{"compound": "(101) surface of α-cristobalite SiO2 with 4.9 Q³ silanols/nm²", "system": "gain peak (mostly the O-H stretch of weakly hydrogen-bonded OH bonded to Si) in the infrared difference spectrum (after less before, reacting groups only, field normal to the surface, 20 cm-1 line width) of the step O-Ru(C5H5)(CO)2* + H2O → O-Ru(OH)(CO)2* + CpH (earlier: RuCpEt(CO)2 binds at O-H and loses Et as C2H6), cell area 1.6 nm²", "method": "r2SCAN+rVV10", "remark": "such values missed their lab check in r2SCAN+rVV10; the product may have lower forms", "harm. freq. [cm⁻¹]": 3712}